Computed values

When Pd2Si (P-62m) (0.2 at.% excess Si) is calculated with PBEsol + dilute-defect thermodynamics (remark: the same calculation in r2SCAN missed its lab check on diffusion in compounds; may not be converged with the cell's size; the crystal distorts easily, so it may depend on the cell), the effective activation energy for diffusion along c via the Pd antisite-vacancy pair at 300 °C (formation + migration) is 5.44 eV.